When NaSr2OsO6 [P21/c] is calculated with r2SCAN, the transport spin polarization for the optimal current direction is 0.0 %, the maximum altermagnetic spin splitting is 0.00 eV, the average AM spin splitting is 0.000 eV and the energy of the lowest non-altermagnetic order relative to the lowest altermagnetic order is -15.7 meV per magnetic atom.
We ran r²SCAN+U on Li2MnFeO4 [P-421m] and found that its transport spin polarization for the optimal current direction is 0.0 %, its maximum altermagnetic spin splitting is 0.00 eV, its average AM spin splitting is 0.000 eV and its energy of the lowest non-altermagnetic order relative to the lowest altermagnetic order is -13.2 meV per magnetic atom.